Simulation summary

Crystal; System; Method; Remark; Bader charge of Hf (ground state) [e]; Bader charge of Hf (with the core hole, counting its charge) [e]
clean m-HfO₂(001); "surface Hf atom (bonded to 5 O, and to N of the adsorbate; 0.8 Å below the adsorbate-free surface's top heavy atom) beside intact adsorbed N2H4, at a coverage of 0.95/nm²"; r²SCAN on r²SCAN+rVV10 geometries; the surface is metastable, as it has a lower form; 2.59; 2.71